| formula | space group | case | theory | remark | result |
|---|---|---|---|---|---|
| InSb2Te4 | R-3m | - | HSE03 | - | density of states N(E) averaged over approximately EF ± 0.2 eV 0.401 states/eV per atom |
| orthorhombic Br2 Cs3 O1 Rb1 | Immm | - | PBE0-1/3 | doubtful: it includes the strain energy of another functional's geometry | excess enthalpy over a mechanical mixture of I4/mmm Rb₄OBr₂ and I4/mmm Cs₄OBr₂ -10.15 meV per atom |
| monoclinic Ga2 O7 V2 (1 1 0) surface | C2/m | 9.7 Å thick layer | HSE06 | - | total magnetic moment per atom 0.18 Bohr magnetons per atom |
| orthorhombic Ca2 Ga4 In1 Zn3 | C222 | sodium at the calcium position, 1-in-6 replacement | HSE06 | doubtful: it includes the strain energy of another functional's geometry | ΔE_sub 1.43 eV |
| monoclinic Sb3 Se4 | C2/m | - | rev-vdW-DF2 | - | density of states N(E) averaged over approximately EF ± 0.2 eV 0.333 states/eV per atom |
| Rh3NiPt3 | Cmcm | - | r²SCAN | doubtful | E_form -0.04 eV/atom |
| tetragonal Au2 Mg3 Pt1 (1 1 0) surface | P4/mmm | 4.5 Å thick layer | HSE12s | doubtful | density of states N(E) averaged over approximately EF ± 0.2 eV 0.431 states/eV per atom |
| monoclinic Cl2 Cs1 F1 Hg1 (0 1 0) surface | P2₁/m | 9.0 Å thick layer | sX-LDA | doubtful: the cells may differ in a second way, such as a distortion that only some of them made, so their differences needn't come from the stated change | calculated Eg 3.80 eV |
| trigonal Mo1 Nb1 Te8 W2 | P3m1 | neutral molybdenum on the tungsten site (site 1 of 2), supercell of 36 atoms | HSE03 | - | density of states N(E) averaged over approximately EF ± 0.4 eV 0.265 states/eV per atom |
| CrMnRuAs | F-43m | (110) surface, 8.3 Å film | r²SCAN | - | average nearest-neighbour interatomic distance 2.561 Å; film thickness (nucleus to nucleus) 7.088 Å; smallest interatomic separation 2.482 Å |
| RbGaP | C2/m | neutral Rb vacancy, 36-atom cell, from the pure elements | r2SCAN+D4 | - | E_form 1.09 eV |
| CaBiO2I | I4mm | (100) surface, 4.0 Å film | LDA | - | ionization energy 6.08 eV |
| Ge1 Sb1 Ta1 | - | film, in (100) orientation,, approximately 7 Å thick, indexed in the ordered unit cell, with Nb on the outermost Ta sites | HSE06 | - | work function Φ 4.26 eV |
| cubic Cr2 Te4 Zn1 | Fd3̄m | neutral zinc on the chromium site, supercell of 28 atoms | PBEsol+DMFT | - | maximum long-time d-shell magnetic moment in the paramagnetic phase 3.408 μ_B; maximum short-time (τ = 0) d-shell moment 3.612 μ_B |
| monoclinic C1 O3 Sr1 (0 1 0) surface | P2₁/m | 7.6 Å thick layer | r²SCAN | - | CBM depth below vacuum 1.47 eV |
| tetragonal Au2 Rh1 Sc1 (1 0 0) surface | I4̄m2 | 8.1 Å thick layer | HSE06 | doubtful: it includes the strain energy of another functional's geometry | surface energy γ 1.54 J/m^2 |